Calculated properties

When a surface Ga atom (bonded to 2 As, and to O of the adsorbate; 1.1 Å below the adsorbate-free surface's top heavy atom) beside reacted O3 (split into O2 (on As and Ga) and O (on As and Ga)) on clean (110) surface of In0.5Ga0.5As (areal coverage of 0.69 per square nanometer) is calculated with r²SCAN+rVV10 (remark: the alloy is an ordered stand-in; other products may be lower), the shortest bond length Ga-As is 2.36 Å, the longest bond length Ga-As is 2.37 Å and the bond length Ga-O (to the adsorbate) is 1.90 Å.